DFT results

crystal, system, theory, surface energy [J/m²]
tetragonal BaNi2As2 (101) surface, nonmagnetic calculation, PBE, 0.63